DFT results

monoclinic PdMoGe₂ (P2₁)
functional: DFT (PBEsol)
mean bond length between the Mo site and its 13 nearest neighbours: 2.833 angstrom